Formula	Symmetry	Case	Theory	Result
AlHf$_{4}$Ni	I422, tetragonal	-	r²SCAN	a 6.718 angstrom; c-axis lattice parameter 5.001 angstrom
KNbO$_{3}$	Amm2, orthorhombic	substitutional S impurity at the O site (5-fold site), S doping level: 16.7%	r²SCAN	a 4.381 angstrom; b lattice parameter 5.769 angstrom; c-axis lattice parameter 5.889 angstrom; ⟨d$_{NN}$⟩ (dopant site, 2-fold coordination) 2.432 angstrom; change in cell volume per atom 14.36 %
Al$_{3}$C$_{3}$Sc	P6$_{3}$/mmc, hexagonal	substitutional Ti impurity at the Sc site, 1-in-6 replacement	r²SCAN	a 3.336 angstrom; c-axis lattice parameter 16.64 angstrom; ⟨d$_{NN}$⟩ (dopant site, 6-fold coordination) 2.378 angstrom; change in cell volume per atom -1.037 %
Pd$_{3}$Te	-	slab model of the (110) surface, thickness t ≈ 14 Å	PBEsol	a 5.185 angstrom; b lattice parameter 14.43 angstrom; mean NN distance 2.611 angstrom; thickness t measured between outermost atomic centres 12.44 angstrom
Ge$_{7}$Si$_{2}$Sn$_{7}$	P3m1, trigonal	-	r²SCAN	a 4.265 angstrom; c-axis lattice parameter 28.03 angstrom
As$_{2}$Se$_{3}$	C2/m, monoclinic	substitutional Co impurity at the As site (3-fold site), 1-in-12 replacement	r²SCAN+rVV10	a 13.53 angstrom; b lattice parameter 3.702 angstrom; c-axis lattice parameter 9.589 angstrom; ⟨d$_{NN}$⟩ (dopant site, 3-fold coordination) 2.356 angstrom; change in cell volume per atom -1.183 %
Ge$_{3}$Nb$_{2}$Zr$_{3}$	P6$_{3}$/mcm, hexagonal	substitutional In impurity at the Ge site, 1-in-12 replacement	r²SCAN	a 7.970 angstrom; c-axis lattice parameter 5.461 angstrom; ⟨d$_{NN}$⟩ (dopant site, 11-fold coordination) 2.947 angstrom; change in cell volume per atom 1.223 %
Ag$_{3}$Cl$_{4}$Cu	I$\bar{4}$2m, tetragonal	substitutional Mn impurity at the Cu site, 1-in-4 replacement	PBEsol	a 5.789 angstrom; c-axis lattice parameter 11.39 angstrom; ⟨d$_{NN}$⟩ (dopant site, 4-fold coordination) 2.355 angstrom; change in cell volume per atom 1.646 %